Computed values

[r2SCAN meta-GGA] Sr2BN2Cl (Pnma), (201) surface plane, terminated by Cl over Sr: outward relaxation of surface Cl atoms relative to the slab center = -0.05 Å